Calculations on monoclinic barium metasilicate (#15) with r²SCAN yield a mean Bader atomic volume of barium of 25.0 Å³, a mean Bader atomic volume of silicon of 2.9 Å³ and a mean Bader atomic volume of oxygen of 18.4 Å³.
Calculations on hexagonal NdNiP (#194) with r²SCAN yield a mean Bader atomic volume of neodymium of 18.8 Å³, a mean Bader atomic volume of nickel of 15.2 Å³ and a mean Bader atomic volume of phosphorus of 20.8 Å³.
With r²SCAN+rVV10, we obtain for monoclinic CoAuSb6 (#12) a mean Bader atomic volume of cobalt of 13.9 Å³, a mean Bader atomic volume of gold of 24.3 Å³ and a mean Bader atomic volume of antimony of 27.7 Å³.
With r²SCAN+rVV10, we obtain for triclinic C3S8 (#2) a mean Bader atomic volume of carbon of 10.3 Å³ and a mean Bader atomic volume of sulfur of 24.1 Å³.